DFT results

## BiSbSeTe2 [R3m, rhombohedral]
PET-OMat-S+D3(BJ) (machine-learned potential) results
lowest ω_opt(Γ) (< 0 if imaginary): 46.10 cm⁻¹